When rhombohedral RuCuBi2O6 (ruthenium copper bismuth oxide) (R3, #146) is calculated with PBEsol (remark: not the ground state), the crystal density is 8.617 g/cm3, the mean nearest-neighbour distance is 2.013 Å, the a-axis length is 5.654 Å, the unit-cell parameter c is 14.17 Å and the Cu-site bond length averaged over the 3 nearest neighbours is 1.923 Å.
When tetragonal VTaMoRu intermetallic (P4mm, #99) is calculated with SevenNet-l3i5 (machine-learned potential), the bulk modulus is 259 GPa.